Computed values

1. H<sub>2</sub>InCl<sub>5</sub> (space group P1, triclinic): GAM (remark: doubtful) hole eff. mass (directional harmonic avg.) 2.791 mₑ
2. Rb<sub>2</sub>PbGe<sub>2</sub>Te<sub>4</sub> (space group C2/m, monoclinic): r²SCAN E<sub>form</sub> -0.58 eV/atom
3. LaAgSeTe (space group R-3m, rhombohedral): BLYP (remark: doubtful: it includes the strain energy of another functional's geometry) E<sub>form</sub> -1.17 eV/atom
4. ordered GaTe<sub>0.25</sub>Se<sub>0.25</sub>S<sub>0.5</sub>, free-standing 2D crystal, -0.75% uniaxial strain along the shortest lattice vector: PBEsol computed E<sub>g</sub>^dir 1.478 eV
5. Ti<sub>6</sub>Fe<sub>2</sub>Co<sub>3</sub>Ir (space group I4mm, tetragonal): PBEsol net magnetization 0.26 μB per atom
6. VMoN<sub>2</sub> (space group Pmma, orthorhombic): r²SCAN volume 9.3 Å3/atom
7. ZnPtBi<sub>2</sub>O<sub>8</sub> (space group P2/m, monoclinic): PBEsol (remark: doubtful: the average over energy may be far from the value at the Fermi level itself, and can even change the other way) average DOS within approximately ±0.4 eV of the Fermi level 0.280 states/eV per atom
8. PAt<sub>3</sub> (space group R-3, rhombohedral), under biaxial strain of -0.75% in the (0001) plane: TASK m<sub>e</sub>* 0.34 mₑ